[PET-MAD-S 1.6 (machine-learned potential)] ordered Al₀.₃₇₅In₀.₆₂₅ in Amm2 (remark: doubtful: the cell and its end members may not have kept one structure): alloy formation energy referenced to the P63/mmc phases of aluminum and indium = 160.2 meV atom⁻¹
[PBEsol] TiIrRhPt in Pmmm, +3% uniaxial strain along [100] (remark: without LO-TO splitting): top zone-centre optical mode = 221 cm-1